First-principles data

compound & symmetry & system & theory & E$_{surf}$ [J/m²] \\
\hline
Zr$_{2}$Co$_{2}$Zn & P4/mbm & (001)-oriented surface & DFT (r2SCAN) & 1.81 \\